Calculated properties

HISS predicts that an O vacancy near the interface of monoclinic ZrO2(001) on amorphous SiO2 (3.5 Å into the amorphous SiO2 from interface 2, at a site bonded to 2 Si) (remark: one site in one model; a nearby site is lower; a lower state of another sort isn't counted; includes a wider rearrangement of the stack; the same calculation in HSE06 missed its lab check) has a trap level Et(+2/0) above EV of monoclinic ZrO2 of 2.69 eV.